Simulation summary

r2SCAN + T-matrix and Boltzmann transport predicts that a substitutional H dopant (H_C) in cubic diamond (C) (net charge -1, 2 unpaired e⁻, H relaxes away from the ideal site, no scattering by free electrons or holes) (remark: this method missed its lab check on dopants that give free carriers; leaves out scattering by the defect's spin or reorientation) has a defect density threshold for 10% suppression of κ_ph at T = 300 K of 2.4e+18 cm^-3 and a defect density threshold for 50% suppression of κ_ph at T = 300 K of 3.4e+19 cm^-3.